DFT results

Formula & Case & Theory & Remark & Quadrupole coupling C_Q of ⁶⁷Zn [MHz] \\
\hline
amorphous InGaZnO₄ with a low mass density of 5.53 g cm⁻³ & Zn atom (bonded to 4 O at 1.94 to 2.04 Å) (the highest in coupling of 3 such), quenched structure 1, no defects & HSE06 on r2SCAN geometries & such values missed their lab check; a learned potential made the glass & 23.0 \\